formula; space group; system; functional; remark; result; measured
orthorhombic LiSnBr3; #36; ultrathin sheet, layer count 2; DFT-LDA; -; electron affinity (EA) 4.00 eV; -
trigonal FeCoNi2; #164; -; r2SCAN+rVV10; doubtful: it includes the strain energy of another functional's geometry; formation energy from the elements 0.00 eV/atom; -
FeTi2O5; Cmcm; neutral Fe vacancy, 48-atom cell, from the pure elements; GGA-PBEsol; -; formation energy E_f -0.24 eV; -
tetragonal CaPb3Cu4As4F4; #107; -; r²SCAN; -; "electronic DOS in a window of about ±0.4 eV centered on the Fermi energy 0.346 states/eV per atom; formation energy referenced to the P4/nmm phases of CaCuAsF and PbCuAsF -1.453 meV atom⁻¹"; -
Mg3La3PdAu2; P31m; neutral Au vacancy, 54-atom cell; HSE; -; electronic DOS in a window of about ±0.4 eV centered on the Fermi energy 0.720 states/eV per atom; -
hexagonal calcia (CaO); #194; (10-11) slab, 8.3 Å thin film; HSE; -; electron affinity (EA) 2.53 eV; CaO (Fm-3m): electron affinity = 0.8 eV (approximate)
rhombohedral Tl2Cr2PbO8; #166; point defect Sn(Cr), substitution level 1/4; r2SCAN+rVV10; -; substitutional energy 5.29 eV; -
Cs2KCr3Te6; C2/m; -; r²SCAN; doubtful; electron effective mass m* 0.31 m_0; -
β-Al2TiO5; Cmcm; In substituting for Al, 1 in 12; HSE; -; substitutional energy 4.74 eV; -
cubic TiMnPtAl; #216; (110) slab, 6.3 Å thin film; r²SCAN; -; specific surface energy 1.62 J/m2; -
Hf2TaAg; Ama2; -; AM05; -; electronic DOS in a window of about ±0.4 eV centered on the Fermi energy 0.782 states/eV per atom; -
monoclinic Sr2AsPF2; #6; -; GGA-PBEsol; doubtful: it relaxed to a cell whose proportions differ from the given one's by over 8%; "electronic DOS in a window of about ±0.4 eV centered on the Fermi energy 0.156 states/eV per atom; formation energy referenced to the Cmcm phases of SrAsF and SrPF 9.015 meV atom⁻¹"; -